{"compound": "Bi8Au3Ni", "space_group": "R-3", "method": "r2SCAN+rVV10", "states at Fermi level with spin-orbit coupling [per eV per atom]": 0.54}